## YPSe$_2$S$_2$ [P-1, #2]
r2SCAN+rVV10 results
rms displacement of Se along the a axis at 298 K: 0.118 angstrom
b-axis RMS displacement of Se at 298 K: 0.126 angstrom
Se c-axis RMS displacement at 298 K: 0.140 angstrom
rms displacement of S along the a axis at 298 K: 0.119 angstrom
b-axis RMS displacement of S at 298 K: 0.138 angstrom
S c-axis RMS displacement at 298 K: 0.135 angstrom

## NiCu$_2$Ba$_2$F$_{12}$ [P-1, #2]
r2SCAN+U results
rms displacement of Ni along the a axis at 298 K: 0.080 angstrom
b-axis RMS displacement of Ni at 298 K: 0.079 angstrom
Ni c-axis RMS displacement at 298 K: 0.086 angstrom
rms displacement of F along the a axis at 298 K: 0.114 angstrom
b-axis RMS displacement of F at 298 K: 0.107 angstrom
F c-axis RMS displacement at 298 K: 0.112 angstrom